Crystal; Space group; Functional; Density of states within about 0.4 eV of the Fermi level [states/eV per atom]
CuAu2Sn4; P-1; GGA-PBEsol; 0.361